Calculated properties

According to DFT-r2SCAN, an O vacancy with 2 neighboring O replaced by 2 N, near the a-SiO2/a-InGaZnO4 interface (0.8 Å from interface 1 on the amorphous InGaZnO4 side) (remark: one site in one model; one charge is only metastable; includes a wider rearrangement of the stack; an unsure charge correction; the same calculation in HSE06 missed its lab check) has a transition level above valence band of amorphous InGaZnO4 (+4/+3) of 1.82 eV.
According to DFT-HSE06, oxygen interstitial close to the amorphous Al2O3/amorphous InGaZnO4 interface (within amorphous InGaZnO4, 1.5 Å off interface 1, attached to 1 O in charge state q = +2, to 1 Al and 1 Ga in charge state q = -2) (remark: one site in one model; a metastable level; the glass itself may hold the carrier; includes a wider rearrangement of the stack; not converged with the cell's size; this method missed its lab check) has a transition level above valence band of amorphous InGaZnO4 (+1/0) of 1.88 eV, a transition level below conduction band of amorphous InGaZnO4 (+1/0) of 0.75 eV, a transition level above valence band of amorphous Al2O3 (+1/0) of 1.47 eV and a transition level below conduction band of amorphous Al2O3 (+1/0) of 3.96 eV.